Simulation summary

* ordered Hf0.8Ti0.2C(100) surface in I4/m, half a plane of TiC termination above HfC: DFT (r2SCAN) out-of-plane displacement of outer titanium atoms (positive away from the slab centre) -0.20 angstrom, out-of-plane displacement of outer carbon atoms (positive away from the slab centre) -0.06 angstrom
* NiSi in Pmmn, (010) surface, ending in half a plane of NiSi over NiSi: DFT (r2SCAN) out-of-plane displacement of outer nickel atoms (positive away from the slab centre) -0.43 angstrom, out-of-plane displacement of outer silicon atoms (positive away from the slab centre) -0.30 angstrom
* BiSnBS4(100) surface in P21, half a plane of S termination above B: r2SCAN+rVV10 out-of-plane displacement of outer sulfur atoms (positive away from the slab centre) 0.03 angstrom
* CsCl-type LuCd in Pm-3m, (110) surface, ending in LuCd over LuCd: DFT (r2SCAN) out-of-plane displacement of outer lutetium atoms (positive away from the slab centre) -0.01 angstrom, out-of-plane displacement of outer cadmium atoms (positive away from the slab centre) 0.02 angstrom
* BaAuSb(10-12) surface in P63/mmc, AuSb termination above 2 Ba: r2SCAN+rVV10 out-of-plane displacement of outer gold atoms (positive away from the slab centre) -0.46 angstrom, out-of-plane displacement of outer antimony atoms (positive away from the slab centre) 0.00 angstrom
* PdGe2(110) surface in Fm-3m, half a plane of PdGe2 termination above PdGe2: DFT (r2SCAN) out-of-plane displacement of outer palladium atoms (positive away from the slab centre) -0.39 angstrom, out-of-plane displacement of outer germanium atoms (positive away from the slab centre) -0.23 angstrom
* ordered InAs0.25P0.75(100) surface in P-43m, half a plane of P termination above 2 In: r2SCAN+rVV10 out-of-plane displacement of outer phosphorus atoms (positive away from the slab centre) 0.01 angstrom
* NiAs-type magnesium telluride(10-12) surface, Te termination above 2 Mg: r2SCAN+rVV10 out-of-plane displacement of outer tellurium atoms (positive away from the slab centre) 0.06 angstrom
* titanium nitride(110) surface, half a plane of TiN termination above TiN: DFT (r2SCAN) out-of-plane displacement of outer titanium atoms (positive away from the slab centre) -0.25 angstrom, out-of-plane displacement of outer nitrogen atoms (positive away from the slab centre) -0.06 angstrom
* BiSbS3 in Pnma, (001) surface, ending in S over Sb: r2SCAN+rVV10 out-of-plane displacement of outer sulfur atoms (positive away from the slab centre) 0.00 angstrom
* CoSb2O4(210) surface in P42/m, half a plane of Co termination above SbO2: r2SCAN+U out-of-plane displacement of outer cobalt atoms (positive away from the slab centre) -0.64 angstrom
* orthorhombic palladium diselenide(001) surface, Se termination above Pd: r2SCAN+rVV10 out-of-plane displacement of outer selenium atoms (positive away from the slab centre) 0.00 angstrom
* NbCo2B in P21/c, (010) surface, ending in 2 Co over NbB: DFT (r2SCAN) out-of-plane displacement of outer cobalt atoms (positive away from the slab centre) -0.09 angstrom
* SmRh2B2C(112) surface in I4/mmm, B termination above SmRh2C: DFT (r2SCAN) out-of-plane displacement of outer boron atoms (positive away from the slab centre) -0.38 angstrom
* LaNi2Sn2 in P4/nmm, (100) surface, ending in LaNi2Sn2 over LaNi2Sn2: DFT (r2SCAN) out-of-plane displacement of outer lanthanum atoms (positive away from the slab centre) -0.17 angstrom, out-of-plane displacement of outer tin atoms (positive away from the slab centre) 0.19 angstrom
* K2SrNb6Cl18(01-12) surface in R-3, Cl termination above K, 2 Cl and Nb: DFT (r2SCAN) out-of-plane displacement of outer chlorine atoms (positive away from the slab centre) -0.06 angstrom